First-principles data

DFT (r2SCAN) run on N dangling bond (backed by three Ga) near the interface of SiO2 on GaN(1-100), 0.7 Å into the GaN from interface 2, total charge 0, reaction: N• + H2 → N-H + H (remark: one path at one site in one model; only H's modes are counted; not checked against measurements) finished: ΔE_ZPE‡ (forward, H) = -0.020 eV, ZPE correction to the forward barrier (D) = -0.014 eV, zero-point contribution to the barrier of the back reaction with hydrogen = -0.048 eV, zero-point shift of the backward barrier, ²H = -0.034 eV, ZPE correction to the reaction energy (H) = 0.028 eV, zero-point energy correction to the reaction energy, with deuterium = 0.020 eV
DFT (r2SCAN) run on interfacial Si dangling bond (C₃ back-bonds) at nitrided SiO2 on polar 4H-SiC, 0.7 Å into the 4H-SiC from interface 1, the Si face, (0001), of 4H-SiC against nitrided SiO2, total charge 0, reaction: Si-H → bare Si + H on a nearby anion (remark: one path at one site in one model; only H's modes are counted; the same calculation in HSE06 missed its lab check) finished: ΔE_ZPE‡ (forward, H) = 0.042 eV, ZPE correction to the forward barrier (D) = 0.030 eV, zero-point contribution to the barrier of the back reaction with hydrogen = -0.016 eV, zero-point shift of the backward barrier, ²H = -0.011 eV, ZPE correction to the reaction energy (H) = 0.058 eV, zero-point energy correction to the reaction energy, with deuterium = 0.041 eV
DFT (r2SCAN) run on SiO2 on Si0.75Ge0.25(110) strained to Si, Si dangling bond (backed by three Si, a centre of the Pb family) near the interface, 0.9 Å into the Si0.75Ge0.25 from interface 1, total charge 0, reaction: Si• + H2 → Si-H + H (remark: one path at one site in one model; the released atom ends up bonded, not free; the reactants have a lower arrangement; the products have a lower arrangement; only H's modes are counted; the same calculation in HSE06 missed its lab check) finished: ΔE_ZPE‡ (forward, H) = -0.096 eV, ZPE correction to the forward barrier (D) = -0.068 eV, zero-point contribution to the barrier of the back reaction with hydrogen = -0.163 eV, zero-point shift of the backward barrier, ²H = -0.115 eV, ZPE correction to the reaction energy (H) = 0.067 eV, zero-point energy correction to the reaction energy, with deuterium = 0.047 eV
DFT (r2SCAN) run on a Si dangling bond (backed by two Si and one O) near the interface of SiO2 on Si(001) (model 3), 0.7 Å into the Si from interface 2, total charge 0, reaction: Si-H → H in one of that atom's back bonds (remark: one path at one site in one model; only H's modes are counted, with one too many at the saddle; the same calculation in HSE06 missed its lab check) finished: ΔE_ZPE‡ (forward, H) = -0.046 eV, ZPE correction to the forward barrier (D) = -0.033 eV, zero-point contribution to the barrier of the back reaction with hydrogen = -0.013 eV, zero-point shift of the backward barrier, ²H = -0.009 eV, ZPE correction to the reaction energy (H) = -0.033 eV, zero-point energy correction to the reaction energy, with deuterium = -0.024 eV
DFT (r2SCAN) run on Si_2O≡Si dangling bond near the Si(001)/Al2O3 interface, 0.6 Å into the Si from interface 1, the upper (001) face of Si against Al2O3, total charge +1, reaction: Si-H + H in a bond of the channel → bare Si + H2 (remark: one path at one site in one model; an end point may not be fully relaxed; more than one step, with one saddle converged; the path dips below its end; only H's modes are counted; the same calculation in HSE06 missed its lab check) finished: ΔE_ZPE‡ (forward, H) = -0.083 eV, ZPE correction to the forward barrier (D) = -0.059 eV, zero-point contribution to the barrier of the back reaction with hydrogen = -0.021 eV, zero-point shift of the backward barrier, ²H = -0.015 eV, ZPE correction to the reaction energy (H) = -0.063 eV, zero-point energy correction to the reaction energy, with deuterium = -0.044 eV
DFT (r2SCAN) run on a Ge dangling bond (backed by two Ge and one O) near the interface of HfO2 on Ge(001), 0.4 Å into the Ge from interface 2, the lower (001) face of Ge against HfO2, total charge +1, reaction: Ge-H + H in a bond of the channel → bare Ge + H2 (remark: one path at one site in one model; an end point may not be fully relaxed; may include a change elsewhere in the stack; more than one step, with one saddle converged; the path dips below its end; only H's modes are counted, with one too many at the saddle; not checked against measurements) finished: ΔE_ZPE‡ (forward, H) = -0.035 eV, ZPE correction to the forward barrier (D) = -0.024 eV, zero-point contribution to the barrier of the back reaction with hydrogen = -0.030 eV, zero-point shift of the backward barrier, ²H = -0.021 eV, ZPE correction to the reaction energy (H) = -0.004 eV, zero-point energy correction to the reaction energy, with deuterium = -0.003 eV
DFT (r2SCAN) run on an O vacancy near the interface of amorphous HfO2 on amorphous SiO2 (model 2), 1.2 Å into the amorphous SiO2 from interface 1, total charge 0, reaction: Si-Si + a free H atom → Si• + H-Si, or a bridge of H (remark: one path at one site in one model; only H's modes are counted; not checked against measurements) finished: ΔE_ZPE‡ (forward, H) = 0.016 eV, ZPE correction to the forward barrier (D) = 0.012 eV, zero-point contribution to the barrier of the back reaction with hydrogen = -0.189 eV, zero-point shift of the backward barrier, ²H = -0.134 eV, ZPE correction to the reaction energy (H) = 0.206 eV, zero-point energy correction to the reaction energy, with deuterium = 0.145 eV
DFT (r2SCAN) run on Si_2O≡Si dangling bond near the Si(001)/HfSiO4 interface, 0.6 Å into the Si from interface 2, the lower (001) face of Si against HfSiO4, total charge 0, reaction: Si• + HF → Si-F + H (remark: one path at one site in one model; the released atom ends up bonded, not free; only H's modes are counted, with one too many at the saddle; not checked against measurements) finished: ΔE_ZPE‡ (forward, H) = -0.133 eV, ZPE correction to the forward barrier (D) = -0.094 eV, zero-point contribution to the barrier of the back reaction with hydrogen = -0.019 eV, zero-point shift of the backward barrier, ²H = -0.014 eV, ZPE correction to the reaction energy (H) = -0.113 eV, zero-point energy correction to the reaction energy, with deuterium = -0.080 eV
DFT (r2SCAN) run on near-interface O vacancy in GeO2/Ge(001), 0.6 Å into the amorphous GeO2 from interface 1, total charge 0, reaction: Ge-Ge + H2 → Ge-H + H-Ge (remark: one path at one site in one model; the bonds that change differ from those named; may include a change elsewhere in the stack; only H's modes are counted; not checked against measurements) finished: ΔE_ZPE‡ (forward, H) = -0.032 eV, ZPE correction to the forward barrier (D) = -0.022 eV, zero-point contribution to the barrier of the back reaction with hydrogen = -0.079 eV, zero-point shift of the backward barrier, ²H = -0.056 eV, ZPE correction to the reaction energy (H) = 0.047 eV, zero-point energy correction to the reaction energy, with deuterium = 0.033 eV
DFT (r2SCAN) run on a regular Si-Si bond near the interface of Si4O5N2 on Si(001), 1.0 Å into the Si from interface 1, total charge 0, reaction: Si-Si + NH3 → Si-NH2 + H-Si (remark: one path at one site in one model; only H's modes are counted; not checked against measurements) finished: ΔE_ZPE‡ (forward, H) = -0.185 eV, ZPE correction to the forward barrier (D) = -0.131 eV, zero-point contribution to the barrier of the back reaction with hydrogen = -0.069 eV, zero-point shift of the backward barrier, ²H = -0.049 eV, ZPE correction to the reaction energy (H) = -0.117 eV, zero-point energy correction to the reaction energy, with deuterium = -0.083 eV
DFT (r2SCAN) run on oxygen vacancy near the a-HfO2/a-In3GaZn2O8 interface, 0.1 Å into the amorphous HfO2 from interface 1, total charge +2, reaction: H in the O vacancy + H on a nearby anion → the vacancy + H2 (remark: one path at one site in one model; the products have a lower arrangement; only H's modes are counted, with one too many at the saddle; not checked against measurements) finished: ΔE_ZPE‡ (forward, H) = -0.101 eV, ZPE correction to the forward barrier (D) = -0.071 eV, zero-point contribution to the barrier of the back reaction with hydrogen = -0.008 eV, zero-point shift of the backward barrier, ²H = -0.006 eV, ZPE correction to the reaction energy (H) = -0.093 eV, zero-point energy correction to the reaction energy, with deuterium = -0.066 eV
DFT (r2SCAN) run on •Si≡(Ge,O,Si) dangling bond near the interface of the HfO2/SiO2/Si0.5Ge0.5(001) stack with the Si0.5Ge0.5 strained to Si, 0.4 Å into the Si0.5Ge0.5 from interface 4, the lower (001) face of Si0.5Ge0.5 against SiO2, total charge +1, reaction: Si-H + H in a bond of the channel → bare Si + H2 (remark: one path at one site in one model; only H's modes are counted; the same calculation in HSE06 missed its lab check) finished: ΔE_ZPE‡ (forward, H) = -0.083 eV, ZPE correction to the forward barrier (D) = -0.059 eV, zero-point contribution to the barrier of the back reaction with hydrogen = -0.048 eV, zero-point shift of the backward barrier, ²H = -0.034 eV, ZPE correction to the reaction energy (H) = -0.035 eV, zero-point energy correction to the reaction energy, with deuterium = -0.025 eV
DFT (r2SCAN) run on oxygen vacancy near the a-Al2O3/a-InGa3Zn2O8 interface, 1.9 Å into the amorphous Al2O3 from interface 2, total charge 0, reaction: the O vacancy + H2 → 2 H on its cations (remark: one path at one site in one model; only H's modes are counted, with one too many at the saddle; not checked against measurements) finished: ΔE_ZPE‡ (forward, H) = -0.110 eV, ZPE correction to the forward barrier (D) = -0.078 eV, zero-point contribution to the barrier of the back reaction with hydrogen = -0.098 eV, zero-point shift of the backward barrier, ²H = -0.069 eV, ZPE correction to the reaction energy (H) = -0.012 eV, zero-point energy correction to the reaction energy, with deuterium = -0.009 eV
DFT (r2SCAN) run on oxygen vacancy near the a-HfO2/a-InGa3Zn2O8 interface, 1.4 Å into the amorphous InGa3Zn2O8 from interface 1, total charge +1, reaction: H in the O vacancy → the vacancy + H on a nearby anion (remark: one path at one site in one model; only H's modes are counted; not checked against measurements) finished: ΔE_ZPE‡ (forward, H) = -0.080 eV, ZPE correction to the forward barrier (D) = -0.056 eV, zero-point contribution to the barrier of the back reaction with hydrogen = -0.182 eV, zero-point shift of the backward barrier, ²H = -0.129 eV, ZPE correction to the reaction energy (H) = 0.103 eV, zero-point energy correction to the reaction energy, with deuterium = 0.073 eV
DFT (r2SCAN) run on Si_2O≡Si dangling bond near the Si(001)/HfO2 interface, 0.4 Å into the Si from interface 1, the upper (001) face of Si against HfO2, total charge +1, reaction: among the atoms of Si-H + H in a bond of the channel, a step that breaks Si-H, Si-O and Si-H and forms Si-Si, Si-H, O-H and Hf-O (remark: one path at one site in one model; a more direct path may be much lower; only H's modes are counted; not checked against measurements) finished: ΔE_ZPE‡ (forward, H) = -0.097 eV, ZPE correction to the forward barrier (D) = -0.069 eV, zero-point contribution to the barrier of the back reaction with hydrogen = -0.181 eV, zero-point shift of the backward barrier, ²H = -0.128 eV, ZPE correction to the reaction energy (H) = 0.084 eV, zero-point energy correction to the reaction energy, with deuterium = 0.060 eV
DFT (r2SCAN) run on a Si dangling bond (backed by two Ge and one O) near the interface of HfO2/SiO2 on Si0.75Ge0.25(001) strained to Si, 0.4 Å into the Si0.75Ge0.25 from interface 4, the lower (001) face of Si0.75Ge0.25 against SiO2, total charge +1, reaction: Si-H + H on an anion → bare Si + H2 (remark: one path at one site in one model; the reactants have a lower arrangement; only H's modes are counted; the same calculation in HSE06 missed its lab check) finished: ΔE_ZPE‡ (forward, H) = -0.200 eV, ZPE correction to the forward barrier (D) = -0.141 eV, zero-point contribution to the barrier of the back reaction with hydrogen = -0.051 eV, zero-point shift of the backward barrier, ²H = -0.036 eV, ZPE correction to the reaction energy (H) = -0.148 eV, zero-point energy correction to the reaction energy, with deuterium = -0.105 eV
DFT (r2SCAN) run on an N dangling bond (backed by three Ga) near the interface of Si3N4 on the polar faces of GaN, 1.0 Å into the GaN from interface 2, the N face, (000-1), of GaN against Si3N4, total charge 0, reaction: among the atoms of N• + H2, a step that breaks N-Si and forms N-H and Si-N (remark: one path at one site in one model; a more direct path may be much lower; only H's modes are counted; not checked against measurements) finished: ΔE_ZPE‡ (forward, H) = -0.008 eV, ZPE correction to the forward barrier (D) = -0.006 eV, zero-point contribution to the barrier of the back reaction with hydrogen = -0.217 eV, zero-point shift of the backward barrier, ²H = -0.153 eV, ZPE correction to the reaction energy (H) = 0.209 eV, zero-point energy correction to the reaction energy, with deuterium = 0.148 eV
DFT (r2SCAN) run on V_O near an interface of Hf0.5Zr0.5O2/SiO2/Si(001), 0.1 Å into the amorphous Hf0.5Zr0.5O2 from interface 2, the first interface of SiO2 with Hf0.5Zr0.5O2, total charge +1, reaction: H in the O vacancy → the vacancy + H on a nearby anion (remark: one path at one site in one model; the products have a lower arrangement; only H's modes are counted, with one too many at the saddle; not checked against measurements) finished: ΔE_ZPE‡ (forward, H) = -0.028 eV, ZPE correction to the forward barrier (D) = -0.020 eV, zero-point contribution to the barrier of the back reaction with hydrogen = -0.101 eV, zero-point shift of the backward barrier, ²H = -0.071 eV, ZPE correction to the reaction energy (H) = 0.073 eV, zero-point energy correction to the reaction energy, with deuterium = 0.052 eV